Computed values

Compound  Space group  System  Method  Remark  Result
gas-phase dissociative electron attachment e⁻ + CoCp(SMe2) → Co(SMe2)⁻ (rearranged) + Cp  -  -  B2GP-PLYP-D3(BJ)//ωB97X-D3(BJ)  not checked against measurements  thermochemical threshold energy at 0 K 2.34 eV
a-BN (sp²)  -  reaction B-N + HCl → B-Cl + H-N of one molecule with one B-N bond, at one 1.44 Å bond picked for a low transition state, with the attacked B bonded to 3 N, and the leaving N to 3 B at angles of 106° and 112° to the bond  rev-vdW-DF2 on r²SCAN+rVV10 geometries  not checked against measurements; the glass is a bond-switching model  energy of the molecule beside the bond before it reacts (relative to the free gas and the empty glass) -0.52 eV
Y+W co-substituted Hf<sub>0.5</sub>Zr<sub>0.5</sub>O<sub>2</sub> with the tetragonal P42/nmc structure (cation-site fractions: 6.25% Y, 3.12% W)  -  stress-free, one quasi-random Zr15Hf14Y2WO64 cell  r²SCAN+rVV10  -  effective coordination number of W 4.5; mean bond length of W 1.850 Å; effective coordination number of O 3.3; mean bond length of O 2.136 Å
the aqueous cleavage of the In-P bond of In(OH)2(H2O)-PH2 (a cluster model of InP) by HBr  -  3 further explicit waters, etchant at 1 mol/L, its parts already together, a path on which the metal first binds the new group  PBE0-D3(BJ)/SMD//B3LYP-D4  this method missed its lab check; the metal has fewer neighbors than in many solids, so may react far more easily than its film; the metal may hold too few waters; ωB97M-V's barriers on metals are below measured ones  Gibbs energy barrier at 25 °C (largest rise from the reactants or any minimum reached first) 76.6 kJ/mol; log10 of the Eyring rate per bond in s⁻¹ (25 °C, 1 mol/L of preassociated etchant) -0.6
unsupported 8-cation-layer (101) slab cleaved from ferroelectric o-Hf<sub>0.5</sub>Zr<sub>0.5</sub>O<sub>2</sub> (Pca21)  -  polar axis c, Hf and Zr in alternate planes, with 2 × (F⁻ added on the positive face and O replaced by F on the negative face) per 37 Å² cell  LDA on r²SCAN+rVV10 geometries  not checked against measurements; includes the effect of the field from its faces' net charge; the bare film is only metastable; it may have no barrier to the lower form; only metastable  energy change from the bare film (per pair of charges put on the faces, taking up HF and giving off H2O, negative if favorable) -2.806 eV
amorphous SiO<sub>2</sub> with an orthorhombic Hf<sub>0.5</sub>Zr<sub>0.5</sub>O<sub>2</sub>(100) overlayer  -  O atom (bonded to 2 Hf at 2.08 to 2.22 Å and 1 Zr at 2.11 Å; 4.0 Å from the defect's centre; 4.6 Å into the orthorhombic Hf0.5Zr0.5O2 from the interface) at interstitial H (charge -1; 4.2 Å into the orthorhombic Hf0.5Zr0.5O2 from the interface) in a stack  HSE06 hybrid DFT  one small model of the interface; the alloy is an ordered stand-in  intrinsic-atomic-orbital (IAO) charge of O (ground state) -0.81 e
a-InGaZnO<sub>4</sub> at a low density of 4.75 g/cm³  -  O atom (neighbours Ga at 1.80 Å (which has 4 O), Ga at 1.86 Å (4 O), Ga at 2.27 Å (4 O); 2.59 Å from the defect) at an O vacancy (charge 0; the missing O was bonded to 2 In and 1 Ga; nearest metals Ga at 1.4 Å, In at 2.0 Å, In at 2.0 Å, Ga at 3.1 Å and Zn at 3.1 Å)  r²SCAN with a full core hole  such values missed their lab check; a learned potential made the glass  shift of the onset of the O K-edge absorption (relative to the same atom without the defect) -1.38 eV; shift of the centroid of the O K-edge absorption (relative to the same atom without the defect) -0.36 eV
initially clean Mo(211) after adsorption of 2.1 N atoms per nm²  -  0.97 nm² cell  r²SCAN+rVV10  from a provisional projection; its electronic state is in doubt; r2SCAN+rVV10's magnetism here may be an artefact  mean N-Mo ICOHP (added N bonded to 4 Mo) -4.14 eV; mean N-Mo bond order ICOBI (added N bonded to 4 Mo) 0.61
beta-Si<sub>3</sub>N<sub>4</sub>  -  pair made of Hf at the Si position and O at an interstitial site (Hf<sub>Si</sub>–O<sub>i</sub>), charge -1, spin 1/2, about C1 symmetry, nucleus: N with 2 Si at 1.68 to 1.69 Å and 1 Hf at 2.02 Å, 2.63 Å from the atom with the most spin  HSE06 hybrid DFT  this charge is never the stable one  principal ¹⁴N hyperfine value (smallest in size) 0.09 MHz; principal ¹⁴N hyperfine value (middle in size) 0.31 MHz; principal ¹⁴N hyperfine value (largest in size) 2.13 MHz; core-polarization part of the isotropic ¹⁴N hyperfine coupling -0.38 MHz
Zn,Mo co-doped antipolar orthorhombic Pbca ZrO<sub>2</sub> with 3.12% Zn and 3.12% Mo on the cation sites  -  stress-free, one quasi-random Zr30ZnMoO64 cell  r²SCAN+rVV10  not checked against measurements  energy relative to the polar Pca21 phase -12.8 meV per formula unit
the gas-phase dissociative ionization e⁻ + CoCp(CO)(CNMe) → Co(CO)(CNMe)⁺ + Cp + 2 e⁻  -  CNMe: methyl isocyanide  PBE0-D3(BJ)//ωB97X-D3(BJ)  not checked against measurements  thermochemical threshold energy at 0 K 8.96 eV
[WCl<sub>2</sub>(OH)<sub>3</sub>(H<sub>2</sub>O)]⁻(aq)  -  octahedral, triplet  B3LYP-D4/C-PCM with no outer waters  -  shortest bond length from W to Cl 2.459 Å; longest bond length from W to Cl 2.467 Å; shortest bond length from W to hydroxide 1.944 Å; longest bond length from W to hydroxide 1.986 Å; bond length from W to water 2.311 Å
bare AlN(10-10) surface  -  I atom (in H2ISi; bonded to Si, and to Al of the surface) of reacted SiH2I2 (split into H2ISi (on Al and N) and I (on Al)), coverage 1.08 per nm²  r²SCAN+rVV10  other products may be lower  bond length I-Si 2.68 Å; bond length I-Al (to the surface) 2.66 Å; height above the adsorbate-free surface's top heavy atom 2.5 Å
grain-boundary Zr in fcc Cu (Σ9 asymmetric tilt, planes (111)/(-1-15), axis [1-10])  -  one solute atom per 1.00 nm²  r2SCAN meta-GGA  only its sign was checked against measurements  Rice-Wang change in the work of separation per solute atom (negative if embrittling) (solute at its most stable site on either fracture surface) 0.21 eV; change in the work of separation per area (solute at its most stable site on either fracture surface) 0.03 J/m²
hexagonal La<sub>2</sub>O<sub>3</sub>  -  Bi at the La position (Bi<sub>La</sub>), net spin 1 μB at charge -1 and 0 μB at charge -2  HISS  one charge is never the lowest (negative U); the same atoms are lower as another defect; this method missed its lab check  transition level above valence band (-1/-2) 4.25 eV; transition level below conduction band (-1/-2) 1.64 eV
distorted cubic TaN(100) without adsorbates  -  N atom (bonded to 2 C and Zr) of intact adsorbed Zr(NEtMe)4, coverage 0.65 per nm²  r²SCAN ΔSCF on r²SCAN+rVV10 geometries  its lab check passed, but had no case like this; the thin slab distorts; the surface is metastable, as it has a lower form; the slab is probably too thin, so it may be 0.4 eV off  initial-state part of the N 1s shift (relative to the substrate's own line) -1.12 eV
N1 Zr1  Fm-3m, No. 225  Bi diffusion by exchange with a vacancy, on Zr's site, paired with a vacancy of Zr  r2SCAN meta-GGA  -  Bader charge of Bi (at the transition state) 1.48 e; magnetic moment of Bi (at the transition state) 0 μB; relaxation volume (at the transition state) 12.8 Å³; shortest Bi-N distance (at the transition state) 2.28 Å
bixbyite In<sub>2</sub>O<sub>3</sub>  Ia-3, No. 206  pair made of C at the O position and F at the O position (C<sub>O</sub>–F<sub>O</sub>), charge 0, spin 1/2, about C1 symmetry, nucleus: In with 4 O at 2.11 to 2.23 Å and 1 C at 2.17 Å, 2.17 Å from the atom with the most spin  DD-PBE0 on HSE06 geometries  this charge is never the stable one; the sign means little, as η is near 1  quadrupole coupling eQVzz/h of ¹¹⁵In -357 MHz
hydroxylated anatase-phase TiO<sub>2</sub> (001), terminal OH site density 4.7 per nm²  -  reaction O-H* + ZrCp(NMe2)3 → O-Zr(C5H5)(NMe2)2* + HNMe2 (first ligand exchange), 1.28 nm² cell  rev-vdW-DF2//r²SCAN+rVV10  not checked against measurements; a more strongly bound state lies off this path; an electron probably moves on adsorption; charge probably enters the slab's conduction band, so it's sensitive to the k-mesh and method; the surface has already gained unpaired spins  adsorption energy before reaction (negative if bound) -0.58 eV
α-cristobalite SiO2(101) with 4.9 OCH3 per nm²  -  O atom (in HO2; bonded to O, and to C of the surface) of reacted O2 (turned into HO2 (with H from the slab, on C)), coverage 0.61 per nm²  r²SCAN ΔSCF on r²SCAN+rVV10 geometries  not checked against measurements; other products may be lower  initial-state part of the O 1s shift (relative to O bonded to 2 H in gaseous H2O) 1.37 eV
H interstitial defect near the HfO<sub>2</sub>–GaN(0001) interface  -  0.1 Å into the GaN from interface 2, the N face, (000-1), of GaN against HfO2, bonded to 1 N at charge +1, bonded to 3 Hf at charge -1  r2SCAN meta-GGA  one site in one model; one charge is only metastable; the H stays a proton, with its electrons on the stack's own atoms; the same calculation in HSE06 missed its lab check  transition level above valence band of GaN (+1/0) 3.16 eV
hydroxylated α-Al<sub>2</sub>O<sub>3</sub>(0001), with 15.3 bridging OH per nm²  -  reaction O-H* + SiMe4 → O-SiMe3* + CH4 (first ligand exchange), 1.37 nm² cell  r²SCAN+rVV10  -  change in the cell's outward dipole (after the step, with any gaseous product gone, from the surface before the step) 0.00 e Å
zinc-blende Ge<sub>0.5</sub>Si<sub>0.5</sub>  F-43m, No. 216  Bi at the Ge position (Bi<sub>Ge</sub>), ordered model, charge +1  r²SCAN + T-matrix  not checked against measurements; the real, disordered material conducts heat much less well  lowest resonant phonon-scattering frequency (sharp or broad, from the scattering phase shifts) 2.0 THz
gas-phase dissociative electron attachment e⁻ + Zr(NMe2)3(SMe) → Zr(NMe2)3⁻ + SMe  -  -  r²SCAN-D4//ωB97X-D3(BJ)  not checked against measurements  thermochemical threshold energy at 0 K 3.65 eV
CH<sub>2</sub>CHCH adsorbate on the RhAl(110) slab with mixed Al–Rh termination and a pre-existing adlayer of 5.9 Al(CH<sub>3</sub>) units per nm²  -  1.01 nm² cell  rev-vdW-DF2  this method missed its lab check on clean surfaces; the layer rearranges into a higher form than its reference, and a lower one may exist; an adsorbed state may be short-lived  formation energy (against CH4(g) and H2(g)) 4.83 eV; change in adsorption energy from the clean surface (positive if weaker) 1.61 eV
potassium in place of an tungsten atom in amorphous WSi<sub>2</sub>  -  mean over sites  r2SCAN meta-GGA  a learned potential made the glass  Bader charge of K 0.60 e; Bader volume of K 14.5 Å³; magnetic moment of K 0 μB; distance from K to its nearest atom 2.70 Å
Be and Ti co-doped wurtzite AlN (16.7% and 16.7% of cation sites, respectively)  -  stress-free, one quasi-random Al32Be8Ti8N48 cell, uniform polarization reversal through the layered hexagonal structure  r²SCAN+rVV10  this method missed its lab check; real films switch at far lower fields  intrinsic coercive field from the path's steepest slope (forward) 16.6 MV/cm; intrinsic coercive field from the path's steepest slope (backward) 16.5 MV/cm
As1 Ga1  F-43m, No. 216  Sb on As's site at the Ga core of the perfect 60° dislocation, Burgers vector 1/2⟨110⟩, line along ⟨110⟩, glide plane (111), core structure: glide set, with a 5/7 ring and a single period, one defect per 16.0 Å of line  HSE06 on r²SCAN geometries  not checked against measurements  most stable charge state (at the core, Fermi level at mid-gap) 0.00 e; most stable charge state (in the bulk, Fermi level at mid-gap) 0.00 e
bare tetragonal W2N(001), of the β-Mo2N type  -  ordered monolayer of the amine C4H11N (R-NH2 → RNH2*, R = butyl), 5.46 molecules per nm², 1 per cell  rev-vdW-DF2  this kind of calculation missed its lab check; such changes were mostly too negative; its size may be too small, as electrons can leak through the layer  change in work function on coating -2.54 eV
Ge(111) with one Br bonded to every outermost Ge atom  -  etch step (*Ge)2GeBr2 + HF(g) → (*Ge)GeBr2F + *GeH (HF breaking the Ge-Ge back bond; once the site has reacted with 1 Br2), 1.25 nm² cell  rev-vdW-DF2//r²SCAN+rVV10  not checked against measurements; an adsorbed atom starts beneath the surface; includes the strain of a crowded layer; its electronic state is in doubt; other bonds change too; the path was followed in a higher electronic state  reaction energy (from the separated reactants to the product) -1.14 eV
ordered GeSe<sub>0.25</sub>S<sub>0.75</sub>  P-1, No. 2  Nb at the Ge position (Nb<sub>Ge</sub>), an ordered alloy, on the 2i site with 3 S neighbours at a mean 2.44 Å  r²SCAN+rVV10  -  distance from the Nb atom to its nearest neighbour, S (charge -1) 2.52 Å; displacement of the Nb atom from the lattice site (charge -1) 0.82 Å; distance from the Nb atom to its nearest neighbour, S (charge -2) 2.51 Å; displacement of the Nb atom from the lattice site (charge -2) 0.84 Å
a parallel bilayer of CdCl2 on GaSe in AbbA BcA stacking  -  sites lettered from the bottom, anions in capitals, strained to a common lattice  rev-vdW-DF2  not checked against measurements  valence band maximum relative to the vacuum above -5.933 eV; conduction band minimum relative to the vacuum above -4.372 eV